First-principles data

## monoclinic polymorph of ZrO2 (space group P21/c), on a (111) polar-phase template at 0% epitaxial strain, each phase in its own minimum-energy orientation
r²SCAN+rVV10 results
remark: the monoclinic phase is strongly distorted
V/N_cation: 35.61 Å^3
average in-plane stress (positive = tensile, negative = compressive): 3.1 GPa

## tetragonal Hf0.5Zr0.5O2 (P42/nmc) whose cation sites are 6.25% Gd and 3.12% Ti and whose O sites are 1.56% vacant for charge compensation, σ = 0, single SQS configuration, Zr15Hf14Gd2TiO63
r²SCAN+rVV10 results
V/N_cation: 33.43 Å^3

## polar orthorhombic (Pca21) ZrO2 with Ba on 3.12% of the cation sites and compensating vacancies on 1.56% of the O sites, +2% biaxially strained (001) film, disorder represented by a single Zr31BaO63 SQS, concerted polarization flip via Pbcm as the oxygens pass between cations from one side of their plane to the other
r²SCAN+rVV10 results
transition-state cell volume normalised by the number of cation sites: 34.12 Å^3
calculated bandgap energy (at the transition state): 3.46 eV

## polar orthorhombic (Pca21) HfO2 with Be on 9.38% of the cation sites and compensating vacancies on 4.69% of the O sites, stress-free, one quasi-random Hf29Be3O61 cell, uniform polarization reversal with oxygen crossing the cation planes, through Pbcm
r²SCAN+rVV10 results
remark: the polar phase is strongly distorted; a more distorted form of the stress-free polar phase is lower; includes an atom's hop to another site
transition-state cell volume normalised by the number of cation sites: 32.52 Å^3
calculated bandgap energy (at the transition state): 4.01 eV

## polar orthorhombic (Pca21) Hf0.5Zr0.5O2 with Ca on 3.12% of the cation sites and compensating vacancies on 1.56% of the O sites, (001) film at 0% biaxial strain, one quasi-random Zr16Hf15CaO63 cell
r²SCAN+rVV10 results
V/N_cation: 33.68 Å^3
average polar anion displacement relative to the fluorite structure: 0.274 Å
average in-plane stress (positive = tensile, negative = compressive): 0.0 GPa

## non-polar orthorhombic HfO2 (space group Pbcn) doped with 6.25 cat.% Ce, epitaxially strained to the (001) plane of the polar phase at -2% biaxial strain, in its own lowest-energy orientation, single Hf30Ce2O64 SQS
r²SCAN+rVV10 results
V/N_cation: 36.40 Å^3
average in-plane stress (positive = tensile, negative = compressive): -2.8 GPa

## monoclinic HfO2, space group P21/c, doped with scandium (6.25% of cation sites) and containing 1.56% compensating oxygen vacancies, epitaxially strained to the (111) plane of the polar phase at -2% biaxial strain, in its own lowest-energy orientation, single Hf30Sc2O63 SQS
r²SCAN+rVV10 results
remark: the monoclinic phase is strongly distorted
V/N_cation: 34.06 Å^3
average in-plane stress (positive = tensile, negative = compressive): -3.0 GPa

## tetragonal (P42/nmc) ZrO2 with Be on 3.12% of the cation sites and compensating vacancies on 1.56% of the O sites, clamped to the polar phase's (111) plane at 0% biaxial strain, in its own lowest orientation, one quasi-random Zr31BeO63 cell
r²SCAN+rVV10 results
V/N_cation: 33.49 Å^3
average in-plane stress (positive = tensile, negative = compressive): -0.3 GPa